First-principles data

TaNb2Mo3 [No. 123] was studied in HSE06, where its C33 equals 414.8 GPa, its C44 equals 41.63 GPa, its VRH Poisson's ratio equals 0.374, its polycrystalline longitudinal sound velocity equals 5.466 km/s, its aggregate shear-wave velocity VS equals 2.452 km/s and its Debye temperature derived from elastic moduli equals 323.7 K. Within PBEsol, Cs2Na2OIBr [No. 107] is found to have a C33 of 18.83 GPa, a C44 of 1.73 GPa and a VRH Poisson's ratio of 0.301.